rev-vdW-DF2 predicts that RhCl(CO)₂ on Rh(211) with 10.3 preadsorbed B atoms per nm² (cell cross-section 1.07 nm^2) (remark: this method missed its lab check on clean surfaces; it may split as it lands) has an adsorption energy (negative if bound) of -4.04 eV.